Calculated properties

* PtRu2 (space group P-3m1, No. 164): r2SCAN electronic density of states at the Fermi level N(EF) 0.97 per eV per atom
* Sc4CSe2S (space group P2/m): r2SCAN electronic density of states at the Fermi level N(EF) 0.34 per eV per atom